Computed values

Compound & Case & Functional & Remark & Attractive interaction energy with a neighbouring Nb vacancy (negative if repulsive) [eV] & Q − Q$_{self}$ for the vacancy hop, with Nb as the self-diffusing atom (barrier difference less binding) [eV] \\
\hline
Nb-site Be in amorphous NbN & averaged over the different sites & r²SCAN & not checked against measurements; a learned potential made the glass; some hops differ from the host atom's; only 1 site gave a value; sites were chosen for an easy hop of the host's atom & -0.58 & -1.30 \\